Simulation summary

Bi4Y5Se in I4/m / SevenNet-l3i5 (machine-learned potential) (remark: without LO-TO splitting) / top optical phonon 138 cm-1
PbNiTh in F-43m / SevenNet-l3i5 (machine-learned potential) (remark: without LO-TO splitting) / top optical phonon 119 cm-1
Hf2Zr2NbN5 in Imm2 / DFT (r2SCAN) (remark: without LO-TO splitting) / top optical phonon 548 cm-1
Y6AsN2S2 in C2/m / DFT-PBEsol (remark: without LO-TO splitting) / top optical phonon 367 cm-1
Au2La3As4 in C2/m / MACE-MPA-0 (machine-learned potential) (remark: without LO-TO splitting) / top optical phonon 197 cm-1
Pt2ScY in Fm-3m / DFT-PBEsol (remark: without LO-TO splitting) / top optical phonon 215 cm-1
ZnPt2LaSi in P4/nmm / DFT-PBEsol (remark: without LO-TO splitting) / top optical phonon 372 cm-1
CdBeSe2 in Pmc21 / SevenNet-l3i5 (machine-learned potential) (remark: without LO-TO splitting) / top optical phonon 523 cm-1
Rb2K2BeAs2 in R-3m / DFT-PBEsol (remark: without LO-TO splitting) / top optical phonon 775 cm-1
IrBa3O7 in P4/mbm / SevenNet-0 (machine-learned potential) (remark: without LO-TO splitting) / top optical phonon 646 cm-1
CrTa2S5Se in Cm / rVV10 (remark: without LO-TO splitting) / top optical phonon 378 cm-1
Ir2TiCaGe in I-4m2 / PET-OMAD-S (machine-learned potential) (remark: without LO-TO splitting) / top optical phonon 286 cm-1
Ti4GeC2Bi in P-6m2 / PET-OMat-S (machine-learned potential) (remark: without LO-TO splitting) / top optical phonon 597 cm-1
W5Cr in C2/m / MACE-MPA-0 (machine-learned potential) (remark: without LO-TO splitting) / top optical phonon 268 cm-1
Al3Ga2PtSc3 in P-62m / DFT-PBEsol (remark: without LO-TO splitting) / top optical phonon 372 cm-1
GaZnMn4C2 in P-6m2 / DFT (r2SCAN) (remark: doubtful; without LO-TO splitting) / top optical phonon 617 cm-1
PdNi4 in I4/mmm / DFT-PBEsol (remark: without LO-TO splitting) / top optical phonon 284 cm-1
Al4Co5Ti in P4/mmm / DFT-PBEsol (remark: without LO-TO splitting) / top optical phonon 403 cm-1
Mo4Nb5 in I4/mmm / SevenNet-l3i5 (machine-learned potential) (remark: without LO-TO splitting) / top optical phonon 203 cm-1
Pd3Pt4Sb in I4/mmm / PET-OMat-S (machine-learned potential) (remark: without LO-TO splitting) / top optical phonon 185 cm-1
SnAu8 in I4/mmm / PET-OMat-S (machine-learned potential) (remark: without LO-TO splitting) / top optical phonon 118 cm-1
CuAg2Co in R3m / DFT-PBEsol (remark: without LO-TO splitting) / top optical phonon 252 cm-1
VW2GeSi5 in I4mm / PET-OMat-S (machine-learned potential) (remark: without LO-TO splitting) / top optical phonon 405 cm-1
PtIrBaO6 in P312 / SevenNet-0 (machine-learned potential) (remark: without LO-TO splitting) / top optical phonon 596 cm-1
AlWV in P3m1 / DFT-PBEsol (remark: without LO-TO splitting) / top optical phonon 323 cm-1
Pb3S2Se in C2/c / PET-MAD-S 1.6 (machine-learned potential) (remark: without LO-TO splitting) / top optical phonon 209 cm-1
Pd5Fe2 in C2/c / PET-OMat-S (machine-learned potential) (remark: without LO-TO splitting) / top optical phonon 217 cm-1
YTlSeTe in P-6m2 / PET-OMAD-S (machine-learned potential) (remark: without LO-TO splitting) / top optical phonon 205 cm-1
AgCa5 in P4/mmm / DFT-PBEsol (remark: without LO-TO splitting) / top optical phonon 175 cm-1
SnCuScS3 in Cmc21 / MACE-MPA-0 (machine-learned potential) (remark: without LO-TO splitting) / top optical phonon 285 cm-1
Ti2GeO6 in C2/c / DFT-PBEsol (remark: without LO-TO splitting) / top optical phonon 987 cm-1
Ga2Fe3 in R-3m / MACE-MPA-0 (machine-learned potential) (remark: without LO-TO splitting) / top optical phonon 263 cm-1